DFT results

Q: What does r²SCAN+rVV10 give for amorphous ITO (Sn:In = 57:43) (remark: a learned potential made the glass)?
A: The harmonic heat capacity (500 K) is 0.429 J/(g K) and the harmonic heat capacity (600 K) is 0.442 J/(g K).

Q: What does r²SCAN+rVV10 give for amorphous Ti-Nb-Hf-O (cation ratio Ti:Nb:Hf = 60:26:14) (remark: a learned potential made the glass)?
A: The harmonic heat capacity (100 K) is 0.190 J/(g K), the harmonic heat capacity (150 K) is 0.302 J/(g K), the harmonic heat capacity (200 K) is 0.392 J/(g K), the harmonic heat capacity (250 K) is 0.459 J/(g K), the harmonic heat capacity (300 K) is 0.509 J/(g K) and the harmonic heat capacity (400 K) is 0.574 J/(g K).

Q: What does r²SCAN+rVV10 give for amorphous Si₀.₃₁₇C₀.₆₈₃:H (18 at.% H, ρ = 2.434 g/cm³) (remark: a learned potential made the glass)?
A: The harmonic heat capacity (500 K) is 1.18 J/(g K) and the harmonic heat capacity (600 K) is 1.29 J/(g K).

Q: What does r²SCAN+rVV10 give for amorphous Se-Te-As-Ge (16 at.% Te, 11 at.% As and 11 at.% Ge, balance Se) (remark: a learned potential made the glass)?
A: The harmonic heat capacity (500 K) is 0.286 J/(g K) and the harmonic heat capacity (600 K) is 0.288 J/(g K).

Task: estimate the r²SCAN+rVV10 result for amorphous Si₂₄.₁B₈.₈Al₇.₂O₃₅.₃N₂₄.₆ (remark: a learned potential made the glass).
Answer: harmonic heat capacity (100 K) 0.222 J/(g K), harmonic heat capacity (150 K) 0.381 J/(g K), harmonic heat capacity (200 K) 0.522 J/(g K), harmonic heat capacity (250 K) 0.645 J/(g K), harmonic heat capacity (300 K) 0.749 J/(g K) and harmonic heat capacity (400 K) 0.909 J/(g K)

Q: What does r²SCAN+rVV10 give for amorphous Si75Al25 oxynitride with 47% N (remark: a learned potential made the glass)?
A: The harmonic heat capacity (100 K) is 0.204 J/(g K), the harmonic heat capacity (150 K) is 0.362 J/(g K), the harmonic heat capacity (200 K) is 0.502 J/(g K), the harmonic heat capacity (250 K) is 0.622 J/(g K), the harmonic heat capacity (300 K) is 0.723 J/(g K) and the harmonic heat capacity (400 K) is 0.873 J/(g K).

Task: estimate the r²SCAN+rVV10 result for amorphous In-Zn-Al-O (cation ratio In:Zn:Al = 79:11:10) (remark: a learned potential made the glass).
Answer: harmonic heat capacity (500 K) 0.447 J/(g K) and harmonic heat capacity (600 K) 0.460 J/(g K)

Task: estimate the r2SCAN result for amorphous Zr-Ir-Ta (26 at.% Ir and 17 at.% Ta, balance Zr) (remark: a learned potential made the glass).
Answer: harmonic heat capacity (100 K) 0.140 J/(g K), harmonic heat capacity (150 K) 0.163 J/(g K), harmonic heat capacity (200 K) 0.173 J/(g K), harmonic heat capacity (250 K) 0.178 J/(g K), harmonic heat capacity (300 K) 0.181 J/(g K) and harmonic heat capacity (400 K) 0.184 J/(g K)

Task: estimate the r²SCAN+rVV10 result for amorphous Ta-Al-O (cation ratio Ta:Al = 68:32) (remark: a learned potential made the glass).
Answer: harmonic heat capacity (500 K) 0.411 J/(g K) and harmonic heat capacity (600 K) 0.428 J/(g K)

Task: estimate the r²SCAN+rVV10 result for amorphous La₂₀.₇Hf₁₇.₆O₅₂.₄N₉.₃ (remark: a learned potential made the glass).
Answer: harmonic heat capacity (100 K) 0.140 J/(g K), harmonic heat capacity (150 K) 0.198 J/(g K), harmonic heat capacity (200 K) 0.239 J/(g K), harmonic heat capacity (250 K) 0.269 J/(g K), harmonic heat capacity (300 K) 0.289 J/(g K) and harmonic heat capacity (400 K) 0.314 J/(g K)

Task: estimate the r²SCAN+rVV10 result for amorphous C:H (9 at.% H, ρ = 2.276 g/cm³) (remark: a learned potential made the glass).
Answer: harmonic heat capacity (500 K) 1.33 J/(g K) and harmonic heat capacity (600 K) 1.51 J/(g K)

Q: What does r²SCAN+rVV10 give for amorphous Si₃₆.₂Y₄O₂₂.₁N₃₇.₆ (remark: a learned potential made the glass)?
A: The harmonic heat capacity (500 K) is 0.867 J/(g K) and the harmonic heat capacity (600 K) is 0.927 J/(g K).